Computed values

cubic Laves phase LaRh2 by r2SCAN → magnetization M 0.00 μB/atom
CsRb2Li3Sb2 (space group R-3m), temperature: 300 by Boltzmann equation in PET-MAD, on a structure that the potential relaxed and DFT didn't → orientationally averaged κph at room temperature from the BTE with MLIP force constants 0.80 W/m·K, BTE-calculated κ_latt in the direction of easiest heat flow at room temperature (ML interatomic potential) 0.95 W/m·K, smallest eigenvalue of κ_lat (ML potential, phonon BTE, T = 300 K) 0.52 W/m·K, highest-to-lowest directional ratio of lattice thermal conductivity κl at room temperature obtained by solving the BTE with a machine learning potential (MLP) 1.82, Tr(κL)/3 of the isotope-pure crystal at room temperature from the phonon Boltzmann equation with an ML interatomic potential 0.84 W/m·K, mean ratio of phonon linewidth to phonon frequency at room temperature from the Boltzmann equation with MLIP force constants 5.7 %
ThAsPo (space group P4/nmm) by r²SCAN+rVV10 → cell volume per atom 28.5 Å3/atom
SrMg2Ge2O7 (space group C2/c), ISPIN = 1 by r2SCAN → ρ 4.06 g/cm³, cohesive energy Ec 5.24 eV/atom
NbNBr2 (space group P4bm) by r²SCAN+rVV10 → ΔHf -0.68 eV/atom
uranyl sulphate (space group P42/m) by r2SCAN (remark: without LO-TO splitting) → highest optical phonon frequency at Γ 1193 cm^-1
KAg2NbS4 (space group I-42m), gap: own, wavelength: 589, thickness: 500 by PBE with independent particles and PBE's gap, at 589 nm → real refractive index (589 nm) 2.83, birefringence at 589 nm 1.071
Zr2Os5IrB (space group I4mm) by r2SCAN → cell volume per atom 14.7 Å3/atom